Computed values

Si_i in bixbyite In2O3 (q = +4) was studied in DFT-r2SCAN, where its on-site force constant of Si along the softest direction equals 41.8 eV/Å², its on-site IFC of Si (intermediate axis) equals 46.9 eV/Å² and its on-site force constant of Si along the stiffest direction equals 50.2 eV/Å².

Within binary-encounter-Bethe (BEB) theory on G0W0 levels//ωB97X-D3(BJ), gaseous NbI (name: niobium monoiodide) (remark: not checked against measurements) is found to have a σ_max (total electron-impact ionization) of 13.5 Å² and an incident electron energy at maximum ionization cross section of 51 eV.

Interstitial Ta in HfSiO4 (I41/amd) (with the pure elements as reservoirs) was studied in r²SCAN with HSE06 band edges (remark: a lower state may be missing; an unsure finite-size correction; not checked against measurements), where its E_form (EF at midgap) equals 6.00 eV and its q minimizing the formation energy E_f(q) at EF = Eg/2 above the VBM equals 3 e.

The reaction O-H* + AlMe2(OiPr) → O-AlMe(OiPr)* + CH4 (first ligand exchange) on hydroxylated monoclinic ZrO2(-111), with 4.5 bridging OH per nm² (1.33 nm² cell) was studied in RPBE//r²SCAN+rVV10 (remark: not checked against measurements), where its ΔE_rxn (separated reactants → separated products) equals -2.61 eV, its net energy change from isolated reactants to isolated products at the most favorable site examined equals -2.73 eV, its energy of reaction with all products still adsorbed, relative to the isolated reactants equals -2.51 eV and its energy required to desorb the gaseous product equals -0.09 eV.

RhCl(CO) + PH3 → RhH(PH2)Cl(CO) (gas phase, oxidative addition) was studied in ωB97M-V//ωB97X-D3(BJ), where its Eckart tunneling correction factor for the highest transition state on the singlet pathway at 100 °C equals 1, its Eckart tunneling correction factor for the highest transition state on the singlet pathway at 200 °C equals 1, its Eckart tunneling correction factor for the highest transition state on the singlet pathway at 300 °C equals 1 and its Eckart tunneling correction factor for the highest transition state on the singlet pathway at 400 °C equals 1.

An F atom (bonded to C; one of 6 alike) of intact adsorbed hexafluoroacetylacetone (enol) on bare Al(111) surface (adsorbed at a surface density of 0.91 × 10¹⁴ per cm²) was studied in r²SCAN ΔSCF on r²SCAN+rVV10 geometries (remark: not checked against measurements; the hole is probably overscreened in this small cell), where its core-level F 1s binding-energy shift (relative to F bonded to C in gaseous Hhfac, a mean over 6 such atoms, after adding the adsorbate-free surface's work function) equals -2.05 eV and its final-state (screening) part of the F 1s shift (relative to F bonded to C in gaseous Hhfac, a mean over 6 such atoms, after adding the adsorbate-free surface's work function) equals -1.38 eV.

Be substituting for Ga at the As core of the full 60° dislocation in GaAs (F-43m, cubic) (Burgers vector 1/2⟨110⟩, line along ⟨110⟩, glide plane (111), core structure: glide set, with a 5/7 ring and a single period, one defect per 16.0 Å of line) was studied in dielectric-dependent r²SCAN hybrid on r²SCAN geometries (remark: the same calculation in r2SCAN missed its lab check in Si; includes the potential of a charged line, which depends on the cell), where its Eb to the dislocation (q = -1, Eb > 0 attractive) equals 0.06 eV.

H bound to the N vacancy in Ta4N5 (I4/m, tetragonal) (most stable of the nonequivalent N vacancy sites, H neighboring 5 Ta) was studied in DFT-r2SCAN, where its shortest hydrogen-tantalum distance equals 2.02 Å and its off-center displacement of H from the vacancy at the nearest ideal N site equals 0.24 Å.

Within r²SCAN+rVV10, a Cl atom (in Cl2P; bonded to P; one of 2 alike) of reacted PCl3 (split into Cl2P (on Si) and Cl (on Si)) on Si(100)-(2×1) with every dimer capped by one OH and one H, the OH groups aligned on one side of the row (adsorbed at a surface density of 0.85 × 10¹⁴ per cm²) (remark: the surface is metastable, as it has a lower form; other products may be lower) is found to have a bond length d(Cl-P) of 2.08 Å and a vertical distance above the highest heavy atom of the adsorbate-free surface of 1.3 Å.

Within r²SCAN on HSE06 geometries, Os_Hf in monoclinic HfO2 (P2_1/c, monoclinic) (charge -1, spin 1/2, about C1 symmetry, nucleus: O with 3 Hf at 2.13 to 2.24 Å and 1 Os at 2.21 Å, 2.21 Å from the atom with the most spin) is found to have a CQ(¹⁷O) of -2.34 MHz and a spin-up minus spin-down electron count in the atom's Voronoi cell of 0.016 electrons.

The Mg_Ga–Zn_Ga pair in β-Ga2O3 (charge -1, spin 1/2, on the Ga site with 4 O at a mean 1.84 Å and the Ga site with 6 O at a mean 2.00 Å, about C1 symmetry, nucleus: Ga with 4 O at 1.81 to 1.88 Å, 1.88 Å from the atom with the most spin) was studied in r²SCAN on HSE06 geometries (remark: the isotropic part lacks core polarization; in a test radical the isotropic part was over 25% off the all-electron value), where its A_iso(⁶⁹Ga) equals -77.7 MHz and its axial hyperfine coupling constant b of ⁶⁹Ga (with A∥ = a + 2b) equals -1.50 MHz.

a •N≡Ga3 dangling bond with an added F, near the interface of SiO2 on polar-face GaN (depth 1.1 Å in the GaN, N-polar (000-1) face against SiO2, interface 2) was studied in DFT-HSE06 (remark: one site in one model; one charge is only metastable; a lower structure may be missing; the carrier is trapped on other atoms nearby; this method missed its lab check), where its thermodynamic charge-state transition energy (+2/+1) from the valence band top of GaN equals -0.52 eV.

Within DFT-r2SCAN, an extra Al atom in amorphous GeSe2 (Fermi level at mid-gap) (remark: not checked against measurements; a learned potential made the glass; the cell was lower at charge 0, which isn't counted; the guest binds to a flaw of the glass in some cells) is found to have a most stable charge state of 1 e.

H2 adsorbed on the Ir(211) surface with 2.2 preadsorbed Cp ligands per nm² (surface cell area 1.82 nm²) was studied in rev-vdW-DF2 (remark: this method missed its lab check on clean surfaces; it may split as it lands), where its ΔE_ads (negative for stable adsorption) equals -0.13 eV.

An N atom (bonded to 1 N at 1.26 Å and 2 Ga at 2.02 to 2.08 Å; 1.6 Å from the defect's centre; 5.7 Å into the GaN from the interface at the N face (000-1) of GaN) at a Ga vacancy (charge +3; 4.2 Å into the GaN from the interface at the N face (000-1) of GaN) in a stack of Al2O3 on (0001)-oriented GaN was studied in PBEsol ΔSCF on HSE06 geometries (remark: atoms' shifts narrowly missed their lab check; one small model of the interface; the glass has partly ordered; atoms move off their sites), where its screening contribution to the N 1s core-level shift, referenced to the average inside the GaN without the defect equals -0.23 eV.

Within DFT-HSE06, an N dangling bond (backed by three Ga) near the interface of Si3N4 on GaN(1-100) (0.8 Å into the GaN from interface 1) (remark: one site in one model; this method missed its lab check) is found to have an a_iso (14N, atom with the most spin, q = +1) of 17.0 MHz.